PBEsol run on YNi4Sb2 [P42/mnm] finished: D(E) averaged from about 0.4 eV below to about 0.4 eV above E_F = 0.764 states/eV per atom, G_H = 51.83 GPa, modulus of elasticity (Hill average) = 138.3 GPa, second-order elastic constant C11 = 170.9 GPa, second-order elastic constant C12 = 111.9 GPa, second-order elastic constant C13 = 117.3 GPa
r2SCAN run on monoclinic Pd₂PtIrGe₄ [Pm] finished: D(E) averaged from about 0.4 eV below to about 0.4 eV above E_F = 0.276 states/eV per atom, G_H = 67.09 GPa, modulus of elasticity (Hill average) = 176.5 GPa, mixing energy relative to IrPdGe₂ and PtPdGe₂ in the Pmn21 structure = -0.881 meV/atom, Hill-averaged Poisson ratio = 0.316, aggregate compressional wave velocity V_P = 4.641 km/s
PBEsol run on tetragonal Pd₂CaPAs (100) surface [I4mm], 8.4 Å film finished: E_surf = 1.0 J m-2
PBEsol run on Ta4Mo [I4/m], (100) surface, 14.6 Å film finished: WF = 4.1 eV